Simulation summary

BN in F-43m, Mg on B's site next to Si on B's site, charge +1, spin 1/2, about Cs symmetry, nucleus: B with 4 N at 1.53 to 1.56 Å, 1.53 Å from the atom with the most spin, mean of 2 alike / HSE (remark: in a test radical the isotropic part was over 25% off the all-electron value) / smallest-magnitude principal value of the ¹¹B hyperfine tensor: -15.8 MHz / principal ¹¹B hyperfine coupling constant with the second-largest absolute value: -19.3 MHz / largest-magnitude principal value of the ¹¹B hyperfine tensor: -22.5 MHz / core-polarization contribution to the ¹¹B isotropic hyperfine coupling constant: 1.12 MHz
diamond (carbon), Cᵢ–B(C), charge 0, spin 1/2, about Cs symmetry, nucleus: B with 5 C at 1.54 to 1.89 Å, part of the defect, 1.54 Å from the atom with the most spin / HSE (remark: in a test radical the isotropic part was over 25% off the all-electron value) / smallest-magnitude principal value of the ¹¹B hyperfine tensor: -12.2 MHz / principal ¹¹B hyperfine coupling constant with the second-largest absolute value: -16.8 MHz / largest-magnitude principal value of the ¹¹B hyperfine tensor: -20.5 MHz / core-polarization contribution to the ¹¹B isotropic hyperfine coupling constant: 0.36 MHz